First-principles data

K2PuSe3 (C2/m) by r2SCAN+rVV10 shifted to the HSE06 gap => refractive index at 589 nm (at 28° from c) 2.63, refractive index at 589 nm (at 47° from a) 2.68, refractive index at 589 nm (along b) 2.59